Computed values

crystal	space group	theory	result
rhombohedral tricalcium uranate	#148	r²SCAN	electrons per atom (filled shells, U 6d) 1.8; band centre from the valence band top (filled shells, U 6d) -2.83 eV; electrons per atom (filled shells, U 5f) 2.5; band centre from the valence band top (filled shells, U 5f) -1.55 eV; electrons per atom (filled shells, O 2p) 4.9; band centre from the valence band top (filled shells, O 2p) -1.62 eV
cubic PaRu₃H	#221	r²SCAN	absorption of a small sphere in water (400 to 700 nm) 14 μm²/μm³; absorption of a small sphere in water (700 to 1350 nm) 3.9 μm²/μm³
SrGe2B2O8	Pnma	r²SCAN	shear modulus 52.7 GPa; Young's modulus 133 GPa; Poisson ratio 0.27; density 4.13 g/cm³; hydrostatic bulk modulus 91.3 GPa; universal anisotropy index 0.53
orthorhombic sodium octahydrotriborate	#31	r2SCAN+rVV10	electron mass (along c) 1.4 m_e; electron mass (along a) 1.5 m_e; electron mass (along b) 4.1 m_e